r2SCAN+rVV10 predicts that a single Ta adatom on W(110) has a distance to the nearest W atom (at the easiest hop's saddle) of 2.47 Å, a height above the clean surface's outermost atom (at the easiest hop's saddle) of 1.96 Å, a Bader charge (at the easiest hop's saddle) of 0.33 e and a magnitude of its Hirshfeld spin moment (at the easiest hop's saddle) of 0.00 μB.